{"compound": "Sr2N2Br", "space_group": "C2/c", "method": "r²SCAN", "electron effective mass along b [m0]": 0.45, "electron effective mass at 7° from the c axis [m0]": 1.3, "mn* at 7° to the bc-plane normal [m0]": 11}
{"compound": "Cs2PtBr4Cl2", "space_group": "I4/mmm", "method": "HSE", "computed Eg^dir [eV]": 2.38, "computed E_gap with SO coupling [eV]": 2.18, "computed smallest direct gap including spin–orbit coupling (SOC) [eV]": 2.42}
{"compound": "Rb3ThNp3Se8", "space_group": "C2/m", "method": "r2SCAN+rVV10", "average atomic basin volume of rubidium from Bader analysis [Å³]": 29.9, "average atomic basin volume of thorium from Bader analysis [Å³]": 22.0, "average atomic basin volume of neptunium from Bader analysis [Å³]": 22.3, "average atomic basin volume of selenium from Bader analysis [Å³]": 39.7}
{"compound": "Sc3NbRu4", "space_group": "I4/mmm", "method": "r²SCAN", "L* value": 77, "CIE 1976 a* coordinate": 0.00, "CIE b*": 1, "CIE 1976 a,b chroma": 1}
{"compound": "PdCu2Au2Zn2", "space_group": "C2/m", "method": "r²SCAN", "computed E_gap with SO coupling [eV]": 0.00}
{"compound": "Pb3Al2F12", "space_group": "P21/c", "method": "r²SCAN", "conduction-band density-of-states effective mass [m0]": 1.4, "Nc at 300 K [per cm³]": 4e+19, "E_CB2 − E_CB1 [eV]": 0.10, "effective mass of holes [m0]": 26, "mh* (DOS) [m0]": 16, "Nv at 300 K [per cm³]": 1.6e+21}
{"compound": "Sr3TeSe2", "space_group": "P-3m1", "method": "r2SCAN+rVV10", "5s-projected electron count per Te site in the occupied bands": 1.8, "barycentre of the filled part of the Te 5s band referenced to the valence band edge Ev [eV]": -9.62, "5p-projected electron count per Te site in the occupied bands": 5.4, "barycentre of the filled part of the Te 5p band referenced to the valence band edge Ev [eV]": -1.18, "4p-projected electron count per Se site in the occupied bands": 5.5, "barycentre of the filled part of the Se 4p band referenced to the valence band edge Ev [eV]": -1.69}
{"compound": "K3Rh2IrSe6", "space_group": "C2/m", "method": "r²SCAN", "4p-projected electron count per Se site in the occupied bands": 4.6, "barycentre of the filled part of the Se 4p band referenced to the valence band edge Ev [eV]": -3.13}